First-principles data

interstitial H atom near the interface of Si₃N₄ with GaN(1-100), 2.2 Å into the GaN layer from interface 2, coordination 1 N (q = +1) and 3 Ga (q = -1); DFT-r2SCAN (remark: one site in one model; shallow levels aren't counted; its rebonding leaves an atom further out short of a bond); defect charge q stable over the whole GaN bandgap 1 e